When C14H8Cu2N6O in C2/c, monoclinic is calculated with r2SCAN+SOC, the magnitude of the valence-band spin splitting is 0.00 meV, the spin-splitting coefficient αVB is 0.00 eV Å, the conduction-band spin splitting Δc is 0.00 meV and the SOC-induced spin-splitting parameter α (conduction band) is 0.00 eV Å. We ran r2SCAN+SOC on Nb2SrO6 in P21/c, monoclinic and found that its magnitude of the valence-band spin splitting is 0.00 meV, its spin-splitting coefficient αVB is 0.00 eV Å, its conduction-band spin splitting Δc is 0.00 meV and its SOC-induced spin-splitting parameter α (conduction band) is 0.00 eV Å. When AuSeO3 in P-1, triclinic is calculated with r2SCAN+SOC, the magnitude of the valence-band spin splitting is 0.00 meV, the spin-splitting coefficient αVB is 0.00 eV Å, the conduction-band spin splitting Δc is 0.00 meV and the SOC-induced spin-splitting parameter α (conduction band) is 0.00 eV Å. We ran r2SCAN+SOC on RhGa2Ac3O9 in P-3m1, trigonal and found that its magnitude of the valence-band spin splitting is 0.00 meV, its spin-splitting coefficient αVB is 0.00 eV Å, its conduction-band spin splitting Δc is 0.00 meV and its SOC-induced spin-splitting parameter α (conduction band) is 0.00 eV Å. When ZnGeF6 in P-31c, trigonal is calculated with r2SCAN+SOC, the magnitude of the valence-band spin splitting is 0.00 meV, the spin-splitting coefficient αVB is 0.00 eV Å, the conduction-band spin splitting Δc is 0.00 meV and the SOC-induced spin-splitting parameter α (conduction band) is 0.00 eV Å. When Sn3Li4S8 in R-3m, rhombohedral is calculated with r2SCAN+SOC, the magnitude of the valence-band spin splitting is 0.00 meV, the spin-splitting coefficient αVB is 0.00 eV Å, the conduction-band spin splitting Δc is 0.00 meV and the SOC-induced spin-splitting parameter α (conduction band) is 0.00 eV Å. We ran r2SCAN+SOC on Y2MgTe4 in C2/m and found that its magnitude of the valence-band spin splitting is 0.00 meV, its spin-splitting coefficient αVB is 0.00 eV Å, its conduction-band spin splitting Δc is 0.00 meV and its SOC-induced spin-splitting parameter α (conduction band) is 0.00 eV Å. We ran r2SCAN+SOC on Mo2AlBi3O12 in C2/c, monoclinic and found that its magnitude of the valence-band spin splitting is 0.00 meV, its spin-splitting coefficient αVB is 0.00 eV Å, its conduction-band spin splitting Δc is 0.00 meV and its SOC-induced spin-splitting parameter α (conduction band) is 0.00 eV Å.